[N12] B20 CoSi (space group P213), +3% biaxial strain in the (110) plane, other dimensions held: E_strained − E_unstrained = 28.99 meV per atom, mean in-plane normal stress in the tension-positive convention = 13.71 GPa